[transition-state theory on ωB97M-V//r2SCAN+rVV10] a-SiO2 slab with 4.1 surface OH per nm², reaction [C6H4N3]* + Hf(NMe2)4 → NMe2* + [C6H4N3]Hf(NMe2)3 (Hf(NMe2)4 = tetrakis(dimethylamido)hafnium) at a full inhibitor layer of benzotriazole (bound by benzotriazole + OH* → C6H4N3* + H2O; 2.1 per nm²), surface cell area 1.45 nm², p = 10 Pa (remark: not checked against measurements; an unconfirmed saddle; one patch of a glass that a learned potential made; the slab has a lower form; with estimated vibrations): log10 of the net rate per site in s⁻¹ at 150 °C, ignoring competing reactions = -0.7, log10 of the net rate per site in s⁻¹ at 250 °C, ignoring competing reactions = -1.5, log10 of the net rate per site in s⁻¹ at 350 °C, ignoring competing reactions = -2.0
[transition-state theory on rev-vdW-DF2//r2SCAN+rVV10] amorphous Al2O3 with 7.2 OH per nm², reaction O-H* + MoO2Cl2 → O-MoO2Cl* + HCl at a full inhibitor layer of pivalic acid (bound by tBuCOOH + OH* → C5H9O2* + H2O; 3.6 per nm²), 1.11 nm² cell, gas at 10 Pa (remark: not checked against measurements; a higher saddle may lie on the way; from a constrained structure, not a true saddle; one patch of a glass that a learned potential made; other bonds change too; the slab has a lower form; the true top may be higher; with estimated vibrations): log10 of the net rate per site in s⁻¹ at 250 °C, ignoring competing reactions = -25.6, log10 of the net rate per site in s⁻¹ at 400 °C, ignoring competing reactions = -20.0, log10 of the net rate per site in s⁻¹ at 550 °C, ignoring competing reactions = -16.3
[transition-state theory on optB88-vdW//r2SCAN+rVV10] pristine Ru(0001), reaction HfCp(NMe2)3 → Hf(C5H5)(NMe2)2* + NMe2* (HfCp(NMe2)3 = (cyclopentadienyl)tris(dimethylamido)hafnium) at a full inhibitor layer of ethanethiol (bound by EtSH → C2H5S* + ½ H2; 6.3 per nm²), less one molecule per cell,, surface cell area 1.57 nm², p = 10 Pa (remark: not checked against measurements; from a constrained structure, not a true saddle; the final products' energy is unknown; with estimated vibrations): log10 of the net rate per site in s⁻¹ at 150 °C, ignoring competing reactions = -51.1, log10 of the net rate per site in s⁻¹ at 250 °C, ignoring competing reactions = -42.7, log10 of the net rate per site in s⁻¹ at 350 °C, ignoring competing reactions = -36.9
[transition-state theory on optB88-vdW//r2SCAN+rVV10] amorphous Si3N4 surface with 4.3 NH2 nm⁻² and 4.3 NH nm⁻², reaction [C6H5S]* + Ru(tmm)(CO)3 → [C6H5S]Ru(tmm)(CO)2* + CO (Ru(tmm)(CO)3 = tricarbonyl(trimethylenemethane)ruthenium) at a full inhibitor layer of benzenethiol (bound by PhSH + NH2* → C6H5S* + NH3; 3.4 per nm²), less one molecule per cell,, surface cell area 1.16 nm², p = 10 Pa (remark: not checked against measurements; its edge-sharing tetrahedra may be unusually reactive; no saddle was found; one patch of a glass that a learned potential made; the products lie above the transition state; the slab has a lower form; with estimated vibrations): log10 of the net rate per site in s⁻¹ at 150 °C, ignoring competing reactions = -17.0, log10 of the net rate per site in s⁻¹ at 250 °C, ignoring competing reactions = -13.5, log10 of the net rate per site in s⁻¹ at 350 °C, ignoring competing reactions = -11.2